| crystal | space group | system | functional | remark | formation energy [eV/atom] |
|---|---|---|---|---|---|
| CaMgAl | No. 189 | - | LDA | doubtful: it includes the strain energy of another functional's geometry | -0.18 |
| KBaMo6Te6 | P-6 | - | optB86b-vdW | doubtful: it includes the strain energy of another functional's geometry | -0.55 |
| TiTa$_{2}$Ge$_{2}$ | No. 127 | - | r2SCAN+SOC | doubtful: it includes the strain energy of another functional's geometry | -0.47 |
| Sn$_{3}$Si$_{6}$C | No. 44 | - | MS-B86bl | doubtful: it includes the strain energy of another functional's geometry | 0.40 |
| Mg5STeSe3 | Cm | - | PET-MAD-S 1.6 (machine-learned potential) | - | -1.42 |
| high-temperature BaGeO$_{3}$ | - | - | MS2 | doubtful: it includes the strain energy of another functional's geometry | -2.40 |
| MnFeCo$_{6}$Ni$_{6}$ | No. 174 | - | SevenNet-0 (machine-learned potential) | - | 0.01 |
| HfZrTi$_{2}$S$_{8}$ | No. 12 | free-standing 2D crystal, number of layers: 1 | rVV10 | - | -1.46 |
| HfNbAu | No. 129 | - | LDA | doubtful: it includes the strain energy of another functional's geometry | -0.38 |
| Os$_{2}$O$_{2}$BrCl$_{3}$ | No. 5 | - | TM | doubtful: it includes the strain energy of another functional's geometry | -0.65 |
| InGa3ScAlN6 | R3 | - | PBEsol | - | -0.82 |
| MgZrPtAg | No. 216 | - | HSE06 | doubtful: it includes the strain energy of another functional's geometry | -0.63 |